{"compound": "Ti5Ru4Al (110) surface", "space_group": "P4/mmm", "system": "8.7 Å thick film", "method": "MACE-MPA-0 (machine-learned potential)", "surface energy [J/m2]": 2.10}
{"compound": "ordered WTe1.75S0.25", "space_group": "Pm", "method": "vdW-DF2", "remark": "doubtful: it includes the strain energy of another functional's geometry", "energy of formation [eV/atom]": 0.18}
{"compound": "NbW3S7Te", "space_group": "P3m1", "system": "neutral V(S) (site 1 of 7), 36-atom host supercell, chemical potentials taken from the elemental phases", "method": "rVV10", "defect formation energy [eV]": 3.54}
{"compound": "Y3ScIn2N6", "space_group": "Pmmm", "method": "DFT-LDA", "remark": "doubtful: it includes the strain energy of another functional's geometry", "energy of formation [eV/atom]": -1.37}